First-principles data

With r2SCAN, we obtain for a Zn atom (bonded to 4 O; 3.56 Å from the defect) at an O vacancy holding one H (charge -1; as H on metal; the missing O was bonded to 1 In and 3 Zn; nearest metals Zn at 1.6 Å, Zn at 1.9 Å, In at 2.1 Å, Zn at 2.5 Å and Zn at 3.1 Å) in amorphous In-Zn oxide (In:Zn = 1:5) (remark: such values missed their lab check; a learned potential made the glass; it may ionize in a larger cell; metals trap two of the electrons, and in HSE06 such forms are almost never as stable as charge +1) a quadrupole coupling C_Q of ⁶⁷Zn of 15.7 MHz and a field-gradient asymmetry η of 0.38.